Simulation summary

Mg2Cd4SSe5 (Pm), point defect Te_Se (site 1 of 5), 1 out of 10 by LDA => substitution energy 0.66 eV
nickel disulphide (P2_1/c), 2D form, 1L nanosheet by r2SCAN+rVV10 => cleavage energy 0.47 J/m2
NaZr2TiF11 (C2/m), point defect O_F (site 1 of 5), 1 out of 22 by r²SCAN => lattice constant a 9.150 Å, lattice constant b 6.822 Å, lattice constant c 7.685 Å, mean distance from the doped site to its 2 nearest neighbours 1.935 Å, change in volume per atom -1.899 %
Sr5Sb4O15 (P-3m1) by MACE-MPA-0 (machine-learned potential) => shear modulus (Hill average) 27.36 GPa, Young's modulus (Hill average) 75.43 GPa, elastic constant C11 202.7 GPa, elastic constant C12 76.03 GPa, elastic constant C13 54.89 GPa, elastic constant C33 163.1 GPa
Fe5Al6 (Immm), (001) facet, slab thickness = 17.7 Å by MGGAC => calculated band gap 0.00 eV
SrAlGaS4 (I222) by HSE => density 3.119 g/cm³, mean distance to the nearest neighbour 2.392 Å, lattice constant a 5.929 Å, lattice constant b 7.459 Å, lattice constant c 7.524 Å, mean distance from Al to its 4 nearest neighbours 2.258 Å
Au6Sn2Bi3Sb (Amm2) by r²SCAN => mean distance from Bi to its 6 nearest neighbours 2.920 Å
Ca2CoCuO4 (Cmmm) by r2SCAN+rVV10 (remark: doubtful) => net magnetic moment 0.25 μB/atom
CsTiTeSe (Cc) by PBE0 => net magnetic moment 0.25 μB/atom
Y4Ir4Ga (C2/m), neutral point defect Ga_Ir (10-fold site), 27-atom cell, chemical potentials of the pure elements by SevenNet-l3i5 (machine-learned potential) => formation energy 0.84 eV
V3Mo2Ru (P4/mmm) by MACE-MPA-0 (machine-learned potential) => shear modulus (Hill average) 90.89 GPa, Young's modulus (Hill average) 245.7 GPa, elastic constant C11 450.1 GPa, elastic constant C12 194.5 GPa, elastic constant C13 180.8 GPa, elastic constant C33 469.6 GPa
LiAlP2S6 (C2/c) by HSE06+D3 => mean spacing of the layers 5.958 Å
UBiTe (P4/nmm) by LDA => density of states within about 0.2 eV of the Fermi level 3.001 states/eV per atom, spin polarisation near the Fermi level 87.92 %, largest spin moment on one atom 2.361 μB
Ti2FeRuAl4 (P-4m2) by MACE-MPA-0+D3(BJ) (machine-learned potential) => energy of mixing from TiRuAl2 and TiFeAl2 in the F-43m structure -1.527 meV/atom
Cd3Hg3S5Te (P3m1), point defect Ga_Hg (site 3 of 3), 1 out of 9 by GGA-PBEsol (remark: doubtful) => net spin moment of the cell 0.296 μB, largest spin moment on one atom 0.023 μB
Zr5InPb3 (P6_3/mcm), point defect Cd_In, 1 out of 4 by HSE => density of states within about 0.4 eV of the Fermi level 0.533 states/eV per atom
In2Cu2Sn (C2/c), (001) surface, 8.6 Å film by HSE => calculated band gap 0.00 eV
Ir3RhAl6 (P3m1), neutral point defect Va_Al (site 1 of 6), 30 atoms/cell by r²SCAN => density of states within about 0.4 eV of the Fermi level 0.419 states/eV per atom
Sc2Cu2In (P4/mbm), (100) surface, 7.1 Å film by r2SCAN+D3(BJ)+SOC (remark: doubtful) => density of states within about 0.2 eV of the Fermi level 0.921 states/eV per atom
Na2YInI6 (R3), neutral point defect Va_Na (site 2 of 2), 30 atoms/cell by HSE => mean outward shift of the defect site's first shell of neighbours 0.003 Å, largest shift of a host atom 0.314 Å
Ta2Ni3 (P4/nmm), (110) surface, 4.4 Å film by r2SCAN+rVV10 => surface energy 2.61 J/m2
ZnCd5S2SeTe3 (Cm) by GGA-PBEsol => hole mass (harmonic mean over directions) 0.136 m_e, energy of mixing from Cd6S2SeTe3 and Zn6S2SeTe3 in the Cm structure 7.465 meV/atom
PdCu8 (I4/mmm), (100) surface, 3.8 Å film by SevenNet-0 (machine-learned potential) => surface energy 1.58 J/m2
PtNi2CuAl4 (Pmmm), neutral Al-on-Cu antisite, 32-atom cell by GGA-PBEsol => density of states within about 0.4 eV of the Fermi level 0.294 states/eV per atom